First-principles data

Mo(PhMe)2 adsorbed on Mo(110) precovered with 9.1 O per nm², surface cell area 1.75 nm² by r²SCAN+rVV10//rev-vdW-DF2 (remark: the same calculation in rev-vdW-DF2 missed its lab check on clean surfaces; includes a transfer of charge that depends on the cell, and is probably overstated; it binds differently on the clean surface) → change in E<sub>ads</sub> with respect to the pristine surface (positive = less strongly bound) 0.47 eV
unfunctionalized NiAl(110), ordered monolayer of the carboxylic acid C5H10O2 (R-COOH → RCOO* + ½ H2, R = butyl) by r²SCAN+rVV10 on rev-vdW-DF2 geometries (remark: this kind of calculation missed its lab check) → surface coverage giving the lowest energy per molecule, out of 3.46 and 4.33 4.33 molecules/nm²
interstitial H near the interface of pseudomorphic Si on Si0.75Ge0.25(001), 6.8 Å into the Si from interface 1, bonded to 2 Si at charge +1, bonded to 1 Si at charge -1, Fermi level at the VBM of Si0.75Ge0.25, against H2 molecules by r2SCAN (remark: one site in one model; its depth differs with its charge; not checked against measurements) → formation energy of the +1 charge state 1.23 eV
substitutional tin (Sn_Ga) with additional fluorine near the a-HfO<sub>2</sub>/a-InGaZnO<sub>4</sub> heterointerface, at a depth of 6.2 Å in amorphous InGaZnO<sub>4</sub> from interface 1 by HSE06 (remark: one site in one model) → net spin polarization N↑ − N↓ in charge state 0 0.00 μB
polar orthorhombic (Pca21) Hf<sub>0.5</sub>Zr<sub>0.5</sub>O<sub>2</sub> with La on 3.12% of the cation sites and P on 3.12% of the cation sites, cell and ions relaxed to zero stress, single Hf<sub>15</sub>Zr<sub>15</sub>LaPO<sub>64</sub> SQS cell by PBEsol (remark: not checked against measurements) → a-axis lattice constant 5.263 Å, b-axis lattice parameter 5.048 Å, c-axis length 5.094 Å
ZrO<sub>2</sub>(-111) (monoclinic, clean surface), ordered monolayer of the sulfonic acid C4H10O3S (R-SO3H → RSO3* + H*, R = butyl, H* on a surface anion), 4.51 molecules/nm², 2 per cell by rev-vdW-DF2 (remark: this kind of calculation missed its lab check) → coating thickness t (highest atom of the surface before coating to highest atom of the monolayer, H ignored) 7.1 Å
zinc-blende ZnSe (F-43m), Cu on Zn's site, in its lowest form at each charge by r2SCAN (remark: not checked against measurements) → (0/−1) charge transition level above the VBM 0.49 eV, pressure coefficient of ε(0/-1) − E<sub>V</sub> -8 meV/GPa, pressure coefficient of the (0/-1) transition level relative to the conduction band, as depth below the CBM 73 meV/GPa; vs experiment: ZnSe (F-43m): defect level above the valence band = 650 meV, or 0.65 eV (for Cu, acceptor)
Mo substituting for Al at the Σ5 (310)[001] symmetric tilt grain boundary in CsCl-type IrAl, one solute atom per 0.85 nm² by r2SCAN (remark: not checked against measurements) → Rice-Wang change in work of separation per solute atom, solute left in its as-cleaved position (negative if embrittling) 0.96 eV, ΔW<sub>sep</sub> (solute at its as-cleaved surface site) 0.18 J/m^2, surface segregation energy from a substitutional site in bulk IrAl, solute left at its as-cleaved site (negative if bound) -0.88 eV
wurtzite CdSe (P63mc), interstitial Li by DD-RSH-CAM → nearest-neighbour Li–Se distance, charge state +1 2.65 Å
diamond-cubic Ge (Fd-3m), C on Ge's site next to interstitial O, at the measured lattice, charge 0, Cs symmetry, local vibrational mode: the 3rd highest of 5 by HSE06 → vibrational wavenumber in the harmonic approximation using a cell with 64 sites and a single k point 543 cm-1
bimolecular gas-phase exchange SnHCl + SiH<sub>4</sub> → SnH<sub>2</sub> + SiH<sub>3</sub>Cl by r²SCAN-D4//ωB97X-D3(BJ) (remark: not checked against measurements) → singlet TS enthalpy relative to isolated reactants (T = 298 K) 53.2 kJ mol⁻¹
O vacancy with added NH near the interface of amorphous La<sub>2</sub>O<sub>3</sub> on amorphous SiO<sub>2</sub>, at a depth of 1.8 Å in amorphous La<sub>2</sub>O<sub>3</sub> from interface 1 by r2SCAN (remark: one site in one model; the passivant doesn't stay bonded at the defect; includes a wider rearrangement of the stack; an unsure charge correction; the same calculation in HSE06 missed its lab check) → ε(+6/+4) − E<sub>VBM</sub>, a-La<sub>2</sub>O<sub>3</sub> 1.15 eV, ε(+4/0) − E<sub>VBM</sub>, a-La<sub>2</sub>O<sub>3</sub> 1.51 eV
hexagonal GaN, complex formed by an indium atom occupying a gallium lattice site and a manganese atom occupying a gallium lattice site (In<sub>Ga</sub>–Mn<sub>Ga</sub>), charge 0, spin 2, about Cs symmetry, nucleus: Ga with 4 N at 1.94 Å, 3.26 Å from the atom with the most spin, mean of 2 alike by r²SCAN on HSE06 geometries (remark: the isotropic part lacks core polarization; in a test radical the isotropic part was over 25% off the all-electron value) → A<sub>iso</sub>(⁶⁹Ga) 12.8 MHz, b(⁶⁹Ga) (axial hf term, A∥ = a + 2b) 0.72 MHz
wurtzite-type Al<sub>0.67</sub>Sc<sub>0.33</sub>N(0001) capacitor with Ti-terminated TiN(111) electrodes at zero bias, 8 cation planes thick, ordered alloy with zigzag chains of the rarer cation, rock-salt TiN strained to fit the film, abrupt single-domain model, with Ru in place of the metal of the electrode's first plane at its top interface, at the top electrode by RPBE on r²SCAN+rVV10 geometries (remark: the same calculation in r2SCAN+rVV10 missed its lab check; the electrode is strained by up to 5.6%; an electrode reconstructed; includes any change in the interface's bonding) → electron barrier with polarization pointing away from the electrode minus that with it pointing toward the electrode -0.08 eV
amorphous 1:2:1 indium-gallium-zinc oxide, O atom (neighbours Ga at 1.82 Å (which has 4 O), Ga at 1.85 Å (4 O), In at 2.30 Å (4 O); 3.62 Å from the defect) at an O vacancy (charge 0; the missing O was bonded to 1 In and 3 Ga; nearest metals Ga at 1.4 Å, In at 2.0 Å, Ga at 2.3 Å, Ga at 2.6 Å and Ga at 3.5 Å), 1 eV broadening applied, energy calibrant: measured ZnO peak by r²SCAN with half a core hole (remark: not checked against measurements; a learned potential made the glass) → maximum cross-section σ<sub>max</sub> of the 1st of 4 O K-edge absorption peaks 0.79 Mb, absolute height of the 2nd of 4 peaks in the oxygen K-edge absorption spectrum 0.99 Mb, absolute height of the 3rd of 4 oxygen K-edge absorption peaks 0.92 Mb, O K-edge absorption cross section at the 4th of 4 peaks 0.46 Mb
amorphous InZnO_x (In/Zn = 1/5), O atom (neighbours Zn at 1.97 Å (which has 4 O), Zn at 2.05 Å (4 O), Zn at 2.07 Å (4 O), In at 2.18 Å (3 O); 2.74 Å from the defect) at an O vacancy with one H 2.7 Å away (charge 0; as H on metal; the missing O was bonded to 1 In and 2 Zn; the metals nearest to the vacant site are In at 1.7 Å, Zn at 2.2 Å, Zn at 2.5 Å, Zn at 2.6 Å and Zn at 3.1 Å) by HSE06 on r²SCAN geometries (remark: not checked against measurements; a learned potential made the glass; this form is never the stable one in HSE06) → ¹⁷O a<sub>iso</sub> -33.5 MHz, principal ¹⁷O hyperfine coupling constant of smallest magnitude -18.7 MHz, principal value of A(¹⁷O) with the second-largest magnitude -19.0 MHz, largest-magnitude principal value of the ¹⁷O hyperfine tensor -62.8 MHz
underdense amorphous InGaZnO<sub>4</sub> of density 5.53 g/cm³, O atom (neighbours Ga at 1.81 Å (which has 4 O), Zn at 1.88 Å (4 O), Zn at 1.95 Å (4 O)), quenched structure 6, no defects, broadening of 1 eV, energy axis shifted so the ZnO peak matches experiment by LAK with a full core hole on r²SCAN geometries (remark: not checked against measurements; a learned potential made the glass) → peak photoabsorption cross section in the single-peaked O K-edge spectrum 1.11 Mb
A-La<sub>2</sub>O<sub>3</sub>, chromium atom occupying a lanthanum lattice site (Cr<sub>La</sub>), M<sub>tot</sub> = 1 μ_B at q = +2, M<sub>tot</sub> = 2 μ_B at q = +1 by DD-r²SCAN (remark: the host also self-traps holes; such values missed their lab check) → photon energy of vertical emission on hole capture at charge +1, if radiative 0.27 eV, vertical photoionisation energy for hole release from charge state +2 2.82 eV
alpha-Al2O3 (R-3c), Na on Al's site, charge -1, spin 1/2, about C1 symmetry, nucleus: Al with 6 O at 1.84 to 2.01 Å, 1.87 Å from the atom with the most spin by DD-PBE0 on HSE06 geometries (remark: the isotropic part lacks core polarization) → isotropic ²⁷Al HFCC -17.4 MHz, ²⁷Al dipolar hyperfine coupling b (A<sub>∥</sub> = a<sub>iso</sub> + 2b) 1.08 MHz
HfO2 (Pca21), Si on Hf's site next to Ta on Hf's site, charge +1, C1 symmetry by HSE06 at r²SCAN's lattice (remark: the structure may be metastable in r2SCAN) → mean separation of the defect's silicon atom from 4 neighbouring oxygen atoms 1.667 Å
K atom inserted into amorphous Ni<sub>60</sub>Nb<sub>40</sub>, relaxed from the largest voids, site-averaged by RPBE on r²SCAN geometries (remark: not checked against measurements; a learned potential made the glass) → insertion energy relative to bulk K 5.01 eV, transition-state solution energy for the easiest hop, relative to bulk potassium 6.53 eV
the reaction CH2OH* → CH2* + OH* on Al-terminated D023-ZrAl3(110) by optB88-vdW//rev-vdW-DF2 (remark: the same calculation in rev-vdW-DF2 missed its lab check) → forward activation barrier from the adsorbed reactant 0.68 eV
single As-for-Si substitution 1.9 Å under the mixed Co–Si termination of CoSi<sub>2</sub>(110) by BEEF-vdW on rescaled rev-vdW-DF2 geometries (remark: the same calculation in rev-vdW-DF2 missed its lab check on pure metals) → formation energy of substitutional As at the Si site relative to AsH<sub>3</sub>(g) − 3/2 H<sub>2</sub>(g) and Si(s) 0.13 eV, impurity segregation energy, E(this site) − E(same site type 3.8 Å deep) 0.00 eV
amorphous 5:1:6 indium-gallium-zinc oxide, O atom (bonded to 1 In, 1 Ga and 1 Zn; 2.80 Å from the defect) at interstitial H (charge -1; as H on metal; nearest metals In at 1.8 Å, Ga at 2.2 Å, Zn at 2.6 Å, Zn at 2.7 Å and Ga at 2.9 Å) by r2SCAN (remark: such values missed their lab check; a learned potential made the glass; usually not the lowest form at this charge; the sign means little, as η is near 1) → C_Q(¹⁷O) -4.88 MHz, η<sub>Q</sub> 0.91
amorphous 2:3:1 indium-gallium-zinc oxide, Ga atom (neighbours O at 1.87, 1.87, 1.97 and 2.01 Å; H at 1.69 Å; nearest metal Ga at 3.19 Å; 1.69 Å from the defect) at an O vacancy with one H 4.2 Å away (charge -1; as H on metal; the missing O was bonded to 2 In and 2 Ga; the metals nearest to the vacant site are In at 1.6 Å, Zn at 1.8 Å, Ga at 1.9 Å, Ga at 3.1 Å and Ga at 3.6 Å) by HSE06 ΔSCF on r²SCAN geometries (remark: not checked against measurements; a learned potential made the glass; it may ionize in a larger cell; metals trap two of the electrons, and in HSE06 such forms are almost never as stable as charge +1; without the cell's charged background, about 0.2 eV higher per unit of positive charge) → E<sub>B</sub>(Ga 2p) − ⟨E<sub>B</sub>(Ga 2p, defect-free film)⟩ -0.73 eV
clean (110) surface of InAs, reaction Sb(CH3)3(g) → Sb(CH3)2* + CH3* (dissociative adsorption; Sb(CH3)2 goes to the As atom and CH3 to the In atom) at two bonded surface atoms (bare In and bare As), 1.57 nm² surface cell by transition-state theory on rev-vdW-DF2//r²SCAN+rVV10 (remark: r2SCAN+rVV10 missed its lab check on barriers; a higher saddle may lie on the way) → log₁₀ of the rate of crossing the barrier from the gas, per free site, in s⁻¹, at p = 1 Torr and T = 400 °C -7.3, log₁₀ of the rate of crossing the barrier from the gas, per free site, in s⁻¹, at p = 1 Torr and T = 550 °C -5.8, log₁₀ of the rate of crossing the barrier from the gas, per free site, in s⁻¹, at p = 1 Torr and T = 700 °C -4.7, log10 k<sub>ads</sub>→TS (k in s⁻¹) at 400 °C -0.8, log10 k<sub>ads</sub>→TS (k in s⁻¹) at 550 °C 1.7, log10 k<sub>ads</sub>→TS (k in s⁻¹) at 700 °C 3.4
isolated Ir adatom at a close-packed step edge of W(110) by transition-state theory on RPBE with r²SCAN+rVV10's prefactor (remark: the same calculation in r2SCAN+rVV10 missed its lab check on barriers) → terrace hopping rate per path at 25 °C 0.00040 s⁻¹, terrace hopping rate per path at 100 °C 0.49 s⁻¹, terrace hopping rate per path at 250 °C 1600 s⁻¹
HF<sub>2</sub>⁻ + NH<sub>4</sub>⁺ cleavage of SiH<sub>3</sub>-H at its Si-H bond in water, 1 M pre-complexed etchant, +3 explicit H2O, associative route by LC-ωPBE-D3(BJ)/SMD//B3LYP-D4 (remark: this method missed its lab check) → effective activation Gibbs energy at 25 °C (maximum rise above the lowest preceding minimum, reactants included) 73.8 kJ mol⁻¹, log10(k<sub>Eyring</sub>/s⁻¹) per bond at 25 °C with 1 mol/L pre-associated etchant -0.1
perovskite-phase CaTiO<sub>3</sub> with Y occupying 1 of the Ca sites and Al occupying 1 of the Ti sites in 8 formula units, P1, one SQS, σ<sub>ij</sub> = 0, pseudocubic frame with a ≤ b ≤ c by r²SCAN+rVV10 (remark: not checked against measurements; the perovskite cell's tilts and polarity may come from its cation order) → ⟨B–X–B⟩ angle (B = octahedral cation, X = bridging anion) 153.9 °, maximum deviation of the cell angles from 90° 1.1 °
4H-SiC, complex formed by a phosphorus atom occupying a carbon lattice site and a titanium atom occupying a silicon lattice site (P<sub>C</sub>–Ti<sub>Si</sub>), 4H polytype, charge 0, spin 1/2, on the quasi-cubic site of C and the quasi-cubic site of Si, about Cs symmetry, nucleus: Ti with 4 C at 1.97 to 2.40 Å, 1 P at 2.36 Å and 1 Si at 2.63 Å, part of the defect and with the most spin by PBEsol on HSE06 geometries (remark: not checked against measurements; not fully relaxed) → ⁴⁷Ti quadrupolar coupling constant -16.1 MHz
cubic Mo<sub>3</sub>Si (Pm-3n, #223), tungsten diffusion via vacancies, replacing molybdenum, with a molybdenum-site vacancy as its partner by PBEsol on r²SCAN geometries (remark: not checked against measurements) → E<sub>b</sub>(solute–vacancy), with E<sub>b</sub> > 0 for attraction 0.04 eV
quartz (SiO<sub>2</sub>) (P3<sub>2</sub>21, #154), complex formed by a germanium atom occupying a silicon lattice site and a zirconium atom occupying a silicon lattice site (Ge<sub>Si</sub>–Zr<sub>Si</sub>), charge -1, spin 1/2, about C1 symmetry, nucleus: O with 1 Si at 1.59 Å and 1 Ge at 1.81 Å, 1.81 Å from the atom with the most spin by HSE06 (remark: a lower, rearranged state exists) → ¹⁷O principal hyperfine coupling constant (smallest in magnitude) -43.6 MHz, principal component of A(¹⁷O) with the second-largest magnitude -43.8 MHz, largest-magnitude principal value of the ¹⁷O hyperfine tensor -65.0 MHz, core-polarization contribution to the ¹⁷O isotropic hyperfine coupling constant 4.68 MHz